At the r2SCAN+rVV10 level, a neutral vacant Ga site in Ga2AgHf (space group No. 123) (32-atom simulation cell, with respect to the elemental phases) (remark: doubtful: it includes the strain energy of another functional's geometry) shows a formation energy of 1.98 eV. At the PBE level, a neutral vacant Sn site (10-fold site) in Sn3Pt2 (space group No. 194) (supercell of 30 atoms, under platinum-rich conditions) (remark: doubtful: it includes the strain energy of another functional's geometry) shows a formation energy of 0.20 eV. According to PET-OMat-S (machine-learned potential), neutral C at an interstitial site in iron (space group No. 139) (32-atom simulation cell, with respect to the elemental phases) (remark: doubtful) has a formation energy of 0.56 eV. According to LDA, a neutral S interstitial in SrS2 (space group I4/mcm) (24-atom cell, S-rich) (remark: doubtful: it includes the strain energy of another functional's geometry) has a formation energy of 0.86 eV. According to PBE, a neutral vacant Ge site (site 1 of 8) in SiGe (space group No. 4) (supercell of 32 atoms, under germanium-rich conditions) (remark: doubtful) has a formation energy of 2.58 eV. According to PBEsol+D3, neutral Li at an interstitial site in BGSe (space group No. 7) (24-atom simulation cell, with respect to the elemental phases) (remark: doubtful: it includes the strain energy of another functional's geometry) has a formation energy of -0.95 eV. At the PET-OMAD-S (machine-learned potential) level, a neutral Se-on-S antisite defect (site 1 of 3) in Ga4SeS3 (space group No. 156) (32-atom simulation cell, with respect to the elemental phases) (remark: doubtful: it includes the strain energy of another functional's geometry) shows a formation energy of 0.21 eV. According to SevenNet-0 (machine-learned potential), a neutral Zr-on-Ba antisite in Ba2ZrTiO6 (space group Amm2) (30-atom cell, from the pure elements) has a formation energy of 2.50 eV. At the LDA level, a neutral vacant N site (next to 3 Ga and 1 In) in AlGaInN3 (space group No. 156) (24-atom simulation cell, with respect to the elemental phases) (remark: doubtful: it includes the strain energy of another functional's geometry) shows a formation energy of 3.62 eV. At the r²SCAN level, a neutral W-on-S antisite (site 5 of 6) in TaWMoS6 (space group Cm) (27-atom cell, from the pure elements) (remark: doubtful: it includes the strain energy of another functional's geometry) shows a formation energy of 4.96 eV. According to PBEsol, a neutral P-on-Al antisite (3-fold site) in Ga2AlN2P (space group Cm) (24-atom cell, from the pure elements) has a formation energy of 2.83 eV. At the PBE+D3 level, a neutral vacant C site in Si4C3Ge (space group No. 215) (64-atom simulation cell, with respect to the elemental phases) (remark: doubtful: it includes the strain energy of another functional's geometry) shows a formation energy of -0.29 eV. At the PBEsol level, a neutral vacant O site (site 1 of 4) in zirconium titanate (space group No. 11) (24-atom simulation cell, with respect to the elemental phases) shows a formation energy of 6.26 eV. According to PET-OMat-S (machine-learned potential), a neutral vacant Ge site in cesium germanium iodide (space group No. 160) (45-atom simulation cell, with respect to the elemental phases) has a formation energy of 1.02 eV. At the SevenNet-l3i5 (machine-learned potential) level, a neutral Co-on-Al antisite defect in AlCo4Ti (space group No. 216) (24-atom simulation cell, with respect to the elemental phases) shows a formation energy of 1.84 eV. According to PBEsol, a neutral Sb-on-S antisite defect in cobalt antimony sulfide (space group No. 198) (24-atom simulation cell, with respect to the elemental phases) has a formation energy of 2.13 eV. At the PBEsol level, a neutral vacant O site (site 2 of 3) in Sn3PbO8 (space group No. 65) (24-atom simulation cell, with respect to the elemental phases) shows a formation energy of 2.54 eV. At the PBEsol level, a neutral vacant Ga site (next to 2 P and 2 Sb) in Ga2InPSb2 (space group No. 44) (30-atom simulation cell, with respect to the elemental phases) shows a formation energy of 2.23 eV. At the PBE level, a neutral vacant Al site in Al2GaAsSb2 (space group No. 8) (30-atom simulation cell, with respect to the elemental phases) (remark: doubtful: it includes the strain energy of another functional's geometry) shows a formation energy of 2.28 eV. According to LDA, neutral Cu at an interstitial site in SnGeSeTe (space group No. 160) (28-atom simulation cell, with respect to the elemental phases) (remark: doubtful: it includes the strain energy of another functional's geometry) has a formation energy of 0.98 eV. At the PET-OMat-S (machine-learned potential) level, a neutral W vacancy in TaWTe4 (space group P-6m2) (24-atom cell, from the pure elements) (remark: doubtful: it includes the strain energy of another functional's geometry) shows a formation energy of 2.22 eV. At the r2SCAN+D3(BJ)-ATM level, neutral O at an interstitial site in cubic calcium fluoride (supercell of 24 atoms, under calcium-rich conditions) shows a formation energy of 3.39 eV. At the PBE level, a neutral vacant Zr site in ZrHf2Se6 (space group No. 164) (36-atom simulation cell, with respect to the elemental phases) (remark: doubtful: it includes the strain energy of another functional's geometry) shows a formation energy of 6.90 eV. According to PET-MAD-S 1.6 (machine-learned potential), a neutral vacant Nb site in a sheet of WNbS4 (36-atom simulation cell, with respect to the elemental phases) has a formation energy of 6.74 eV. According to PBE+D3(BJ), a neutral Se-on-Ga antisite (site 2 of 2) in In2Ga2S3Se (space group P3m1) (32-atom cell, from the pure elements) has a formation energy of 2.52 eV. According to PBEsol, a neutral W-on-Mo antisite defect in MoWSe4 (space group No. 59) (24-atom simulation cell, with respect to the elemental phases) (remark: doubtful: it includes the strain energy of another functional's geometry) has a formation energy of 0.38 eV. At the LDA level, a neutral vacant Si site (site 2 of 5) in SnGeSi14 (space group No. 111) (32-atom simulation cell, with respect to the elemental phases) shows a formation energy of 2.92 eV. At the r²SCAN level, a neutral vacant P site (site 1 of 2) in MgSiP2O8 (space group No. 38) (24-atom simulation cell, with respect to the elemental phases) (remark: doubtful) shows a formation energy of 9.90 eV. At the PBE level, a neutral I self-interstitial in PbFCl-type BaFI (24-atom simulation cell, with respect to the elemental phases) (remark: doubtful: it includes the strain energy of another functional's geometry) shows a formation energy of 3.79 eV. At the LDA level, a neutral vacant Li site in NiPtMg4Li2 (space group No. 166) (32-atom simulation cell, with respect to the elemental phases) (remark: doubtful: it includes the strain energy of another functional's geometry) shows a formation energy of 0.83 eV. At the MACE-MPA-0 (machine-learned potential) level, a neutral Pd-on-Se antisite in PdSe2 (space group Pbca) (24-atom cell, Se-rich) (remark: doubtful: it includes the strain energy of another functional's geometry) shows a formation energy of 1.45 eV. At the PBE level, a neutral Mg self-interstitial in rock-salt magnesium sulfide (supercell of 54 atoms, under magnesium-rich conditions) shows a formation energy of 4.91 eV.